{"compound": "Al1 Lu1 Si1", "space_group": "#63", "method": "r2SCAN + SOC", "remark": "not checked against measurements", "(ħω_p,a)² [eV²]": 29.0, "(ħω_p,b)² [eV²]": 11.4, "(ħω_p,c)² [eV²]": 20.4}
{"compound": "Ir3 Li1", "space_group": "#44", "method": "r²SCAN", "remark": "not checked against measurements", "(ħω_p,a)² [eV²]": 61.5, "(ħω_p,b)² [eV²]": 23.3, "(ħω_p,c)² [eV²]": 32.7}